- Al₅Ga₃Sb₄As₄ (Cm): PET-MAD-S 1.6 (machine-learned potential) Voigt–Reuss–Hill shear modulus 31.91 GPa, Young's modulus (Voigt–Reuss–Hill average) 80.95 GPa, Poisson's ratio ν_H in the Hill approximation 0.268, Vickers hardness (empirical model) 4.819 GPa, longitudinal wave velocity of the polycrystalline aggregate 4.763 km s⁻¹, S-wave velocity of the polycrystalline material 2.680 km s⁻¹